SevenNet-l3i5 (machine-learned potential) run on NbTaScLaO8 in I-4, tetragonal, SL with (m, n) = (1, 1) finished: elastic stiffness c11 = 157.7 GPa, elastic stiffness c12 = 164.2 GPa, elastic stiffness c13 = 83.88 GPa, elastic stiffness c33 = 174.3 GPa, elastic stiffness c44 = 14.35 GPa, highest phonon frequency at q = 0 for the cell used in the calculation = 780.3 cm-1
SevenNet-0 (machine-learned potential) run on CuMgO2 in P-6m2, hexagonal finished: elastic stiffness c11 = 129.2 GPa, elastic stiffness c12 = 138.0 GPa, elastic stiffness c13 = 95.74 GPa, elastic stiffness c33 = 258.5 GPa, elastic stiffness c44 = 63.76 GPa, highest phonon frequency at q = 0 for the cell used in the calculation = 507.1 cm-1
PET-OMat-S (machine-learned potential) run on NiPtCoFe in R3m, rhombohedral finished: elastic stiffness c11 = 312.6 GPa, elastic stiffness c12 = 128.5 GPa, elastic stiffness c13 = 111.9 GPa, elastic stiffness c33 = 316.5 GPa, elastic stiffness c44 = 1.80 GPa
PET-MAD-S 1.6 (machine-learned potential) run on CuLiF2 in P63/mmc, hexagonal finished: elastic stiffness c11 = 123.3 GPa, elastic stiffness c12 = 51.27 GPa, elastic stiffness c13 = 70.25 GPa, elastic stiffness c33 = 170.0 GPa, elastic stiffness c44 = -33.07 GPa, highest phonon frequency at q = 0 for the cell used in the calculation = 503.5 cm-1
PET-OMAD-S (machine-learned potential) run on Si3CSn2 in I-4m2, tetragonal finished: elastic stiffness c11 = 86.72 GPa, elastic stiffness c12 = 81.60 GPa, elastic stiffness c13 = 70.02 GPa, elastic stiffness c33 = 125.8 GPa, elastic stiffness c44 = -40.80 GPa, highest phonon frequency at q = 0 for the cell used in the calculation = 476.3 cm-1
SevenNet-0 (machine-learned potential) run on Cu2AgPt in P4/mmm, tetragonal (remark: doubtful: it relaxed to a cell whose proportions differ from the given one's by over 8%) finished: elastic stiffness c11 = 216.6 GPa, elastic stiffness c12 = 56.89 GPa, elastic stiffness c13 = 131.6 GPa, elastic stiffness c33 = 245.8 GPa, elastic stiffness c44 = 58.66 GPa